Simulation summary

Formula	Space group	Theory	Remark	Result
Mg3HgS4	#215	rSCAN	-	hole conductivity effective mass (directional harmonic mean) 0.589 m_0
Ag3Al2GaO6	#12	r2SCAN meta-GGA	doubtful	hole conductivity effective mass (directional harmonic mean) 0.972 m_0
ZnHfO3	#148	r2SCAN meta-GGA	doubtful	hole conductivity effective mass (directional harmonic mean) 1.583 m_0
Cd4Zn2Se3STe2	C2	r2SCAN+D4	-	hole conductivity effective mass (directional harmonic mean) 0.250 m_0; alloy formation enthalpy from the Imm2 parent compounds Cd2ZnS2Te and Cd2ZnSe2Te 1.312 meV/atom